{"formula": "CsBF4", "sg": "Pnma, orthorhombic", "case": "substitutional oxygen impurity at the fluorine site, Wyckoff position 4c at (0.12, 0.25, 0.56)", "xc": "r2SCAN with HSE06 band edges", "zero-phonon line for hole capture in charge state -1 [eV]": 5.26, "relaxation energy for hole capture in charge state -1 [eV]": 1.74, "avg. phonon energy (h⁺ capture at q = -1) [meV]": 104, "classical energy barrier for hole capture by multiphonon emission at charge -1 [eV]": 1.78, "PL peak position for radiative hole capture by the -1 charge state [eV]": 3.52, "emission FWHM at 300 K for hole capture in charge state -1 [eV]": 1.02}
{"formula": "shandite (Ni3Pb2S2)", "case": "(01-12) facet, outermost layer S, subsurface 2 Ni", "xc": "r2SCAN meta-GGA", "electron work function [eV]": 5.5}